Task: estimate the DFT (r2SCAN) result for Ca₂TeO₅ (space group C2/c, monoclinic).
Answer: average on-site IFC (Ca) 125 N/m, average on-site IFC (Te) 737 N/m and average on-site IFC (O) 217 N/m